First-principles data

At the DFT-r2SCAN level, an H on metal at an O vacancy holding two H (charge 0) in a-InGaZnO₄ obtained at a quenching rate of 3 K ps⁻¹ (remark: such values missed their lab check, which had only other elements; a learned potential made the glass; some sites include a lasting rearrangement of the glass) shows an unsigned quadrupolar coupling C_Q of the ²H nucleus, average of 14 sites of 0.062 MHz, a ²H C_Q magnitude (min. of 14 sites) of 0.040 MHz, a ²H nuclear quadrupole coupling constant C_Q (absolute value, maximum over 14 sites) of 0.085 MHz and a 1σ dispersion in the magnitude of C_Q (e²qQ/h) for ²H over 14 sites of 0.013 MHz.